Within HSE06, V2Pt3Pd [Pmm2] is found to have a volume of 14.2 Å³/atom. Ga2MgSe4 [#166] was studied in vdW-DF3-opt2, where its volume equals 24.3 Å³/atom. Within HSE06, MgHg3S2Te2 [R3m] (-1% biaxial strain in the (0001) plane) is found to have a volume of 29.7 Å³/atom. Al2Ga2PAs3 [#42] (+1.5% biaxial strain in the (001) plane) was studied in PBEsol, where its volume equals 22.4 Å³/atom. Within LDA, Sc2PBi [#194] is found to have a volume of 21.1 Å³/atom. WTaSi2C4 [#156] was studied in MS-PBEl, where its volume equals 12.0 Å³/atom. Au4Mo [#166] was studied in PBEsol, where its volume equals 16.6 Å³/atom. Ga2AsSb [#129] was studied in AM05, where its volume equals 21.3 Å³/atom.